DFT results

Co1 Fe14 Ge1 [Cmmm], neutral Fe monovacancy (V_{Fe}) (site 1 of 6), 32 atoms per supercell / PBEsol / mean outward NN displacement Δr around the defect: -0.076 Å / maximum host-atom displacement: 0.089 Å
In7Al [Fm-3m], neutral Al vacancy, 32-atom cell / r2SCAN / mean outward NN displacement Δr around the defect: -0.032 Å / maximum host-atom displacement: 0.032 Å
KAuC2 [P4/mmm], neutral C-on-Au antisite, 32-atom cell / PBEsol / mean outward NN displacement Δr around the defect: -0.624 Å / maximum host-atom displacement: 0.916 Å
Ga2 La5 Sn1 [I4/mcm], neutral Ga antisite on the Sn site (Ga_{Sn}), 32 atoms per supercell / r2SCAN / mean outward NN displacement Δr around the defect: -0.077 Å / maximum host-atom displacement: 0.238 Å